Computed values

Calculations on RuCu$_2$Al$_4$ (Cmmm) with HSE (remark: without LO-TO splitting) yield a highest-frequency Γ mode without LO–TO splitting of 377 1/cm.